{"compound": "BaAg2SnSe2S2", "space_group": "C2", "system": "at 300 K", "method": "r²SCAN+rVV10", "50% thermal conductivity accumulation frequency at 100 nm grain size [cm⁻¹]": 29, "90% thermal conductivity accumulation frequency at 100 nm grain size [cm⁻¹]": 115}
{"compound": "KNaThF6", "space_group": "P-3", "system": "at 300 K", "method": "r2SCAN", "50% thermal conductivity accumulation frequency at 100 nm grain size [cm⁻¹]": 44, "90% thermal conductivity accumulation frequency at 100 nm grain size [cm⁻¹]": 233}
{"compound": "FeInF6", "space_group": "R-3", "system": "at 300 K", "method": "r²SCAN+U", "50% thermal conductivity accumulation frequency at 100 nm grain size [cm⁻¹]": 65, "90% thermal conductivity accumulation frequency at 100 nm grain size [cm⁻¹]": 251}
{"compound": "Ca2PF", "space_group": "Pmmn", "system": "at 600 K", "method": "r2SCAN", "50% thermal conductivity accumulation frequency at 100 nm grain size [cm⁻¹]": 108, "90% thermal conductivity accumulation frequency at 100 nm grain size [cm⁻¹]": 233}
{"compound": "La2ZrSe5", "space_group": "Pnma", "system": "at 600 K", "method": "r²SCAN+rVV10", "50% thermal conductivity accumulation frequency at 100 nm grain size [cm⁻¹]": 47, "90% thermal conductivity accumulation frequency at 100 nm grain size [cm⁻¹]": 131}
{"compound": "BaFe2O4", "space_group": "Cmc21", "system": "at 300 K", "method": "r²SCAN+U", "50% thermal conductivity accumulation frequency at 100 nm grain size [cm⁻¹]": 47, "90% thermal conductivity accumulation frequency at 100 nm grain size [cm⁻¹]": 196}
{"compound": "potassium tetrathiophosphate", "space_group": "Pnma", "system": "at 300 K", "method": "r²SCAN+rVV10", "50% thermal conductivity accumulation frequency at 100 nm grain size [cm⁻¹]": 36, "90% thermal conductivity accumulation frequency at 100 nm grain size [cm⁻¹]": 108}
{"compound": "NaLiTe", "space_group": "Pnma", "system": "at 300 K", "method": "r²SCAN+rVV10", "50% thermal conductivity accumulation frequency at 100 nm grain size [cm⁻¹]": 51, "90% thermal conductivity accumulation frequency at 100 nm grain size [cm⁻¹]": 89}
{"compound": "chalcopyrite CdSiSb2", "system": "at 300 K", "method": "r²SCAN+rVV10", "50% thermal conductivity accumulation frequency at 100 nm grain size [cm⁻¹]": 49, "90% thermal conductivity accumulation frequency at 100 nm grain size [cm⁻¹]": 116}
{"compound": "tristrontium tetraphosphate", "space_group": "P-1", "system": "at 300 K", "method": "r2SCAN", "50% thermal conductivity accumulation frequency at 100 nm grain size [cm⁻¹]": 62, "90% thermal conductivity accumulation frequency at 100 nm grain size [cm⁻¹]": 312}
{"compound": "In2MoSbO8", "space_group": "Cmmm", "system": "at 600 K", "method": "r²SCAN+U", "50% thermal conductivity accumulation frequency at 100 nm grain size [cm⁻¹]": 112, "90% thermal conductivity accumulation frequency at 100 nm grain size [cm⁻¹]": 268}
{"compound": "MgRh2IrO6", "space_group": "R3", "system": "at 600 K", "method": "r2SCAN", "50% thermal conductivity accumulation frequency at 100 nm grain size [cm⁻¹]": 93, "90% thermal conductivity accumulation frequency at 100 nm grain size [cm⁻¹]": 182}
{"compound": "NaNbO2F2", "space_group": "P21/c", "system": "at 300 K", "method": "r2SCAN", "50% thermal conductivity accumulation frequency at 100 nm grain size [cm⁻¹]": 64, "90% thermal conductivity accumulation frequency at 100 nm grain size [cm⁻¹]": 607}
{"compound": "NaErCl4", "space_group": "P2/c", "system": "at 300 K", "method": "r²SCAN+rVV10", "50% thermal conductivity accumulation frequency at 100 nm grain size [cm⁻¹]": 31, "90% thermal conductivity accumulation frequency at 100 nm grain size [cm⁻¹]": 113}
{"compound": "SrCa4Se5", "space_group": "C2/m", "system": "at 600 K", "method": "r²SCAN+rVV10", "50% thermal conductivity accumulation frequency at 100 nm grain size [cm⁻¹]": 82, "90% thermal conductivity accumulation frequency at 100 nm grain size [cm⁻¹]": 133}
{"compound": "LaInTeO6", "space_group": "P-31c", "system": "at 600 K", "method": "r2SCAN", "50% thermal conductivity accumulation frequency at 100 nm grain size [cm⁻¹]": 62, "90% thermal conductivity accumulation frequency at 100 nm grain size [cm⁻¹]": 245}
{"compound": "potassium hexafluoropalladate(IV)", "space_group": "P-3m1", "system": "at 300 K", "method": "r2SCAN", "50% thermal conductivity accumulation frequency at 100 nm grain size [cm⁻¹]": 58, "90% thermal conductivity accumulation frequency at 100 nm grain size [cm⁻¹]": 236}
{"compound": "RuP3O9", "space_group": "P-1", "system": "at 300 K", "method": "r2SCAN", "50% thermal conductivity accumulation frequency at 100 nm grain size [cm⁻¹]": 82, "90% thermal conductivity accumulation frequency at 100 nm grain size [cm⁻¹]": 262}
{"compound": "Ba2NiN2", "space_group": "I4/mmm", "system": "at 300 K", "method": "r2SCAN", "50% thermal conductivity accumulation frequency at 100 nm grain size [cm⁻¹]": 64, "90% thermal conductivity accumulation frequency at 100 nm grain size [cm⁻¹]": 153}
{"compound": "Tm6UO12", "space_group": "R-3", "system": "at 600 K", "method": "r2SCAN", "50% thermal conductivity accumulation frequency at 100 nm grain size [cm⁻¹]": 56, "90% thermal conductivity accumulation frequency at 100 nm grain size [cm⁻¹]": 269}
{"compound": "half-Heusler VCoSn", "system": "at 300 K", "method": "r2SCAN", "50% thermal conductivity accumulation frequency at 100 nm grain size [cm⁻¹]": 96, "90% thermal conductivity accumulation frequency at 100 nm grain size [cm⁻¹]": 239}
{"compound": "WMo3Te4S4", "space_group": "P-6m2", "system": "at 600 K", "method": "r²SCAN+rVV10", "50% thermal conductivity accumulation frequency at 100 nm grain size [cm⁻¹]": 90, "90% thermal conductivity accumulation frequency at 100 nm grain size [cm⁻¹]": 144}
{"compound": "AsTe", "space_group": "P-1", "system": "at 300 K", "method": "r²SCAN+rVV10", "50% thermal conductivity accumulation frequency at 100 nm grain size [cm⁻¹]": 31, "90% thermal conductivity accumulation frequency at 100 nm grain size [cm⁻¹]": 72}
{"compound": "Li2Mg2Si4O11", "space_group": "P-1", "system": "at 300 K", "method": "r2SCAN", "50% thermal conductivity accumulation frequency at 100 nm grain size [cm⁻¹]": 68, "90% thermal conductivity accumulation frequency at 100 nm grain size [cm⁻¹]": 425}
{"compound": "Sn3Se2S2", "space_group": "C2/m", "system": "at 300 K", "method": "r²SCAN+rVV10", "50% thermal conductivity accumulation frequency at 100 nm grain size [cm⁻¹]": 45, "90% thermal conductivity accumulation frequency at 100 nm grain size [cm⁻¹]": 145}
{"compound": "FeAl2", "space_group": "Fddd", "system": "at 300 K", "method": "r2SCAN", "50% thermal conductivity accumulation frequency at 100 nm grain size [cm⁻¹]": 150, "90% thermal conductivity accumulation frequency at 100 nm grain size [cm⁻¹]": 306}
{"compound": "calcium zinc oxysulfide", "space_group": "Cmc2_1", "system": "at 300 K", "method": "r2SCAN", "50% thermal conductivity accumulation frequency at 100 nm grain size [cm⁻¹]": 82, "90% thermal conductivity accumulation frequency at 100 nm grain size [cm⁻¹]": 203}
{"compound": "Rb3Ce2YTe6", "space_group": "C2/m", "system": "at 600 K", "method": "r²SCAN+rVV10", "50% thermal conductivity accumulation frequency at 100 nm grain size [cm⁻¹]": 45, "90% thermal conductivity accumulation frequency at 100 nm grain size [cm⁻¹]": 83}
{"compound": "SmZrF7", "space_group": "P2_1", "system": "at 300 K", "method": "r2SCAN", "50% thermal conductivity accumulation frequency at 100 nm grain size [cm⁻¹]": 61, "90% thermal conductivity accumulation frequency at 100 nm grain size [cm⁻¹]": 211}
{"compound": "VP2O7", "space_group": "C2/c", "system": "at 600 K", "method": "r²SCAN+U", "50% thermal conductivity accumulation frequency at 100 nm grain size [cm⁻¹]": 90, "90% thermal conductivity accumulation frequency at 100 nm grain size [cm⁻¹]": 627}
{"compound": "K2Mn3Te4", "space_group": "Ibam", "system": "at 300 K", "method": "r²SCAN+rVV10", "50% thermal conductivity accumulation frequency at 100 nm grain size [cm⁻¹]": 34, "90% thermal conductivity accumulation frequency at 100 nm grain size [cm⁻¹]": 96}
{"compound": "Ca5VO6", "space_group": "C2/m", "system": "at 300 K", "method": "r²SCAN+U", "50% thermal conductivity accumulation frequency at 100 nm grain size [cm⁻¹]": 143, "90% thermal conductivity accumulation frequency at 100 nm grain size [cm⁻¹]": 266}